PBE predicts that the (0001) surface plane of ilmenite SnZnO$_3$ (4.8 Å thick film) has an ionization energy of 6.7 eV.
PBEsol+D3 gives the (110) surface plane of Ge$_2$N$_2$O [Imm2] (5.9 Å thick film) an ionization energy of 6.3 eV.
MACE-MPA-0 (machine-learned potential) predicts that NbYO$_4$ [P2/c] has a VRH shear modulus G of 59.61 GPa, a Young's modulus (Voigt–Reuss–Hill average) of 156.9 GPa, an isotropic Poisson ratio (VRH) of 0.317, a speed of sound (longitudinal, polycrystalline) of 6.446 km s⁻¹, a transverse acoustic velocity v$_T$ in polycrystalline form of 3.340 km s⁻¹ and a Debye temperature from elastic constants of 476.7 K.
LDA predicts that the (110) surface plane of ordered Ge$_{0.5}$Si$_{0.5}$O$_2$ [I4$_1$md] (4.3 Å thick film) has an EA of 5.9 eV.
PBE gives the (110) surface plane of Pd$_2$CoMn [Pmmm] (6.7 Å thick film) a WF of 4.7 eV.
PBE0 predicts that ordered Sc$_{0.5}$Al$_{0.5}$N [R-3m] has a calculated width of the largest electronic gap close to E$_F$ of 2.685 eV and a calculated energy of the lowest unoccupied state relative to the highest occupied state of 2.685 eV.
HSE06 gives a neutral Se-site vacancy in a sheet of ordered GeS$_{0.5}$Se$_{0.5}$ (32-atom simulation cell) a calculated width of the largest electronic gap close to E$_F$ of 1.519 eV and a calculated energy of the lowest unoccupied state relative to the highest occupied state of 1.519 eV.
PBE predicts that the (11-20) surface plane of BiSbTe [P3m1] (8.8 Å thick film) (remark: doubtful: it includes the strain energy of another functional's geometry) has an E$_{surf}$ of 0.4 J m⁻².